Task: estimate the PBEsol result for Zr4CrN5 (R-3m) (+2.4% uniaxial strain along [0001]).
Answer: density of states within about 0.2 eV of the Fermi level 0.301 states/eV per atom, spin polarisation near the Fermi level -15.86 %, largest spin moment on one atom 2.126 μB, energy relative to the unstrained cell 6.237 meV/atom and uniaxial stress, positive in tension 7.814 GPa

Task: estimate the PBEsol result for NiCu4Ag2In2 (C2/m).
Answer: density of states within about 0.2 eV of the Fermi level 0.364 states/eV per atom